Calculated properties

Q: What does r2SCAN+rVV10 give for a loss peak (mostly the O-H stretch of weakly hydrogen-bonded OH bonded to Si) in the infrared difference spectrum (after less before, reacting groups only, field normal to the surface, 20 cm-1 line width) of the step O-HfCl3* + tBuOH → O-HfCl2(OtBu)* + HCl (earlier: HfCl4 binds at O-H and loses Cl as HCl) on (101)-oriented alpha-cristobalite SiO$_{2}$ with 4.9 Q3 Si-OH surface sites per nm² (1.6 nm² cell) (remark: such values missed their lab check in r2SCAN+rVV10; the product may have lower forms)?
A: The harmonic frequency is 3783 cm⁻¹.